First-principles data

At the PBE0 level, the oxygen–nitrogen complex (ON–NO) in sinoite (Si2N2O) shows an ε(+1/0) − E_v of 1.51 eV and an ε(0/-2) − E_v of 5.42 eV.

According to PBE0, the carbon–aluminum complex (CO–AlGa) in monoclinic Ga2O3 (remark: Al_Ga–C_O(+4) has rearranged away from the named sites) has a pairing energy for (Al_Ga–C_O)^{+4} from Al_Ga^{0} + C_O^{+4} (energy cost of separating the pair) of -0.19 eV.

At the r²SCAN+rVV10 with HSE06 band edges level, a silver-site vacancy (VAg) in AgGaP2Se6 (P-31c) (remark: further charges may be stable) shows an unpaired-electron count n_unp at a net charge of 0 of 1 and an unpaired-electron count n_unp at a net charge of -1 of 0.00.

According to r2SCAN, the (110) surface of Mn2Fe21B6 (Fm-3m) (ending in Fe over 4 Fe and, on the other side, ending in Mn2Fe7B2 over Fe) has an average surface energy of 2.54 J/m^2 and an average tensile surface stress (τ_11 + τ_22)/2 of 1.9 N/m.

At the HSE06 level, a random mixed crystal of SnxS1−xO2 (x = 0.929) (P42/mnm) shows a computed band gap including spin-orbit coupling of 2.16 eV.

At the r²SCAN with HSE06 band edges level, a carbon-for-tin substitution (CSn) in Nb2NiRuSn2 (I-42d) shows a zero-phonon transition energy for electron capture by the q = +4 defect of 0.31 eV, a relaxation energy for electron capture in charge state +4 of 0.18 eV, an average phonon energy for electron capture in charge state +4 of 11 meV, a S (Huang–Rhys, lower bound) for e⁻ capture at q = +4 of 16.4 and a classical CC-diagram barrier to nonradiative electron trapping by a defect of charge +4 of 0.02 eV.

According to r2SCAN, the (111) Sr6TaO8 surface (Fm-3m) (top layer a half layer of Sr, then O) has an outward displacement of the outermost Sr atoms relative to the slab centre of -0.21 Å.

At the r2SCAN level, Ca on Zr's site next to Ca on Zr's site in monoclinic ZrO2 (P21/c) (remark: the host may rearrange around Ca_Zr–Ca_Zr(0); the host may rearrange around Ca_Zr(0)) shows a pairing energy for (Ca_Zr–Ca_Zr)^{0} from Ca_Zr^{0} + Ca_Zr^{0} (energy cost of separating the pair) of 0.33 eV.

According to HSE06, hydrogen at an interstitial site (H_i) in W3Te2Se4 (P-6m2) has an ε(+1/0) − E_v of 1.04 eV and an E_c − ε(+1/0) of 0.05 eV.

At the r²SCAN with HSE06 band edges level, a fluorine-site vacancy (VF) in orthorhombic YF3 (Pnma) (8d site (0.17, 0.56, 0.88), growth conditions most favorable to the defect) (remark: further charges may be stable) shows an energy of formation for net charge +1 with the electron chemical potential at the VBM of -6.46 eV, an energy of formation for net charge 0 with the electron chemical potential at the VBM of 0.83 eV and an energy of formation for net charge -1 with the electron chemical potential at the VBM of 9.11 eV.

At the r²SCAN+rVV10 with HSE06 band edges level, a bismuth-site vacancy (VBi) in BaMg5Bi4 (P-3m1) (Wyckoff position 2d (1/3, 2/3, 0.4), most favorable growth conditions for the defect) shows a formation energy ΔE_f with the Fermi level at the center of the bandgap of 1.66 eV.

According to HSE06, the (110) surface of Sc3WO7 (C2221) (ending in half a plane of O over 2 O, O, Sc2W2, O, 2 O, 2 O and 2 O, from the bulk band edges) has an ionization potential (IP) of 5.71 eV.

At the HSE06 level, the silicon–boron complex (SiN–BSi) in beta-Si3N4 (remark: B_Si–Si_N can rearrange into a lower defect; shallow levels aren't counted) shows a maximum stable charge of 2 e.

At the HSE06 level, a chlorine-for-selenium substitution (ClSe) in SrTeSe2 (Pm) (Wyckoff site 2c, atomic coordinates 0.51, 0.25, 0.14) shows an ε(+1/0) − E_v of 0.94 eV and an E_c − ε(+1/0) of 0.00 eV.

According to r²SCAN+rVV10, BaSrZnGa (R3m) has a magnetisation μ_0M of 0.067 T and a spin polarization ratio at the Fermi level of -31 %.

At the r²SCAN with HSE06 band edges level, a palladium-site vacancy (VPd) in MgPdPt2O6 (Cmmm) (in equilibrium with the host's decomposition products) shows a formation energy ΔE_f with the Fermi level at the center of the bandgap of 2.28 eV.